Computed values

Task: estimate the r2SCAN+U result for Cs<sub>2</sub>F<sub>5</sub>Ni (P4/mmm, tetragonal).
Answer: magnetization M 0.0 μ_B/atom

Task: estimate the r²SCAN result for NbRu<sub>2</sub>Sc (Pmma, orthorhombic).
Answer: mean Sc Bader volume 9.9 Å3, mean Nb Bader volume 13.2 Å3 and mean Ru Bader volume 20.6 Å3

Q: What does r²SCAN give for H<sub>7</sub>Mg<sub>2</sub>Na<sub>3</sub> (I4/mmm, tetragonal)?
A: The electron DOS effective mass is 1.3 m0, the N<sub>c</sub> at 300 K is 3.7e+19 cm⁻³, the ΔE to next CB is 0.45 eV, the m<sub>h</sub>* is 1.1 m0, the density-of-states mass m<sub>d</sub>* for holes is 4.0 m0 and the 300 K effective density of valence-band states N<sub>V</sub> is 2e+20 cm⁻³.

Q: What does HSE06 give for KLu(SO4)2 (R-3)?
A: The calculated minimum vertical gap between the valence and conduction bands is 7.85 eV and the calculated fundamental gap including spin–orbit effects is 7.82 eV.